1. Pd3Au3Sn2 (space group R-3m), same cell size and shape as Co3Au3Sn2: DFT-r2SCAN mean NN distance 2.633 Å, mean first-shell distance at the Pd site 2.780 Å
2. ordered Ge1.5Si1.5N4 (space group C2), +2.4% equibiaxial strain in (010), other strain components zero: DFT-PBE mean NN distance 1.798 Å, shortest Ge–neighbor distance in the first coordination shell 1.874 Å, longest Ge–neighbour distance in the first coordination sphere 1.917 Å
3. YInGa2O6 (space group P-3m1), +3% equibiaxial strain in (0001), other strain components zero: DFT-PBEsol mean NN distance 2.020 Å, shortest Ga–neighbor distance in the first coordination shell 1.925 Å, longest Ga–neighbour distance in the first coordination sphere 2.031 Å
4. ordered In0.5Al0.5N (space group P3m1), same cell size and shape as GaAlN2: DFT-PBEsol mean NN distance 1.866 Å, average distance from the In site to its 4 nearest neighbors 2.005 Å
5. LuHg (space group Pm-3m), on the lattice of LuAu: DFT-PBE mean NN distance 3.053 Å, average distance from the Hg site to its 8 nearest neighbors 3.053 Å
6. Y3GaAl4O12 (space group R3), same cell size and shape as In3GaAl4O12: DFT-PBEsol mean NN distance 1.926 Å, average distance from the Y site to its 6 nearest neighbors 2.303 Å
7. CuSnAl2S5 (space group P3m1), same cell size and shape as CuGeAl2S5: rev-vdW-DF2 mean NN distance 2.430 Å, average distance from the Sn site to its 6 nearest neighbors 2.744 Å
8. ordered Rb3Ga0.5Al0.5O3 (space group Cm), -3.6% equibiaxial strain in (001), other strain components zero: DFT-PBE mean NN distance 2.213 Å, shortest O–neighbor distance in the first coordination shell 1.770 Å, longest O–neighbour distance in the first coordination sphere 1.954 Å
9. ordered InAl0.5Ga0.5O3 (space group R3), +2.4% equibiaxial strain in (0001), other strain components zero: DFT-PBE mean NN distance 2.031 Å, shortest In–neighbor distance in the first coordination shell 2.141 Å, longest In–neighbour distance in the first coordination sphere 2.346 Å
10. VSnS4 (space group P2/m), +1.6% uniaxial strain along [001], other dimensions held: PBE+D3(BJ) mean NN distance 2.414 Å, shortest V–neighbor distance in the first coordination shell 2.376 Å, longest V–neighbour distance in the first coordination sphere 2.395 Å
11. Pb2Si6C7Ge (space group P3m1), same cell size and shape as Sn2Si6C7Ge: DFT-PBEsol mean NN distance 1.935 Å, mean first-shell distance at the Pb site 2.140 Å
12. Al2Se3 (space group P6_1), same cell size and shape as Al2S3: DFT-PBE mean NN distance 2.366 Å, average distance from the Se site to its 3 nearest neighbors 2.438 Å
13. RuBC (space group P-6m2), on the lattice of CoBC: DFT-PBE mean NN distance 1.850 Å, average distance from the Ru site to its 12 nearest neighbors 2.390 Å
14. VO (space group I4/mmm), sheared by +3.6% between the [110] and [001] axes: DFT-PBE mean NN distance 2.136 Å, shortest V–neighbor distance in the first coordination shell 2.136 Å, longest V–neighbour distance in the first coordination sphere 2.146 Å
15. CaZrSi2 (space group Amm2), same cell size and shape as SrZrSi2: DFT-PBEsol mean NN distance 2.688 Å, average distance from the Ca site to its 5 nearest neighbors 2.991 Å
16. LaCo2B2 (space group I4/mmm), +1.6% equibiaxial strain in (001), other strain components zero: DFT-r2SCAN mean NN distance 2.217 Å, shortest La–neighbor distance in the first coordination shell 3.114 Å, longest La–neighbour distance in the first coordination sphere 3.640 Å
17. ilmenite-type MnSnO3, +1.5% strain along the [1-100] axis, no transverse cell relaxation: DFT-PBEsol mean NN distance 2.069 Å, shortest Sn–neighbor distance in the first coordination shell 2.056 Å, longest Sn–neighbour distance in the first coordination sphere 2.142 Å
18. BaZrSe3 (space group P6_3/mmc), same cell size and shape as BaZrS3: DFT-PBE mean NN distance 2.820 Å, average distance from the Se site to its 2 nearest neighbors 2.658 Å
19. SnCdO2 (space group P4mm), same cell size and shape as SnZnO2: PBE+D3(BJ) mean NN distance 2.190 Å, average distance from the Cd site to its 4 nearest neighbors 2.231 Å
20. TiCu (space group P4/nmm), -4.5% equibiaxial strain in (001), other strain components zero: DFT (LDA) mean NN distance 2.456 Å, shortest Cu–neighbor distance in the first coordination shell 2.407 Å, longest Cu–neighbour distance in the first coordination sphere 2.687 Å
21. Cd2AsI (space group P3m1), +1.5% shear strain between [0001] and [1-100]: PBE+D3(BJ) mean NN distance 2.682 Å, shortest I–neighbor distance in the first coordination shell 3.024 Å, longest I–neighbour distance in the first coordination sphere 3.030 Å
22. ordered PtSe1.5Te0.5 (space group P-3m1), +2% equibiaxial strain in (0001), other strain components zero: r2SCAN+D3(BJ) mean NN distance 2.586 Å, shortest Pt–neighbor distance in the first coordination shell 2.558 Å, longest Pt–neighbour distance in the first coordination sphere 2.667 Å
23. HfS2, freestanding sheet, uniaxial ε = -2% along the shortest lattice translation: DFT-PBE mean NN distance 2.544 Å, z_max − z_min of the atomic positions 2.917 Å, shortest Hf–neighbor distance in the first coordination shell 2.544 Å, longest Hf–neighbour distance in the first coordination sphere 2.561 Å, resulting in-plane strain in the transverse direction 0.361 %
24. TaGe2 (space group I4/mmm), same cell size and shape as WGe2: DFT-PBE mean NN distance 2.731 Å, average distance from the Ta site to its 10 nearest neighbors 2.740 Å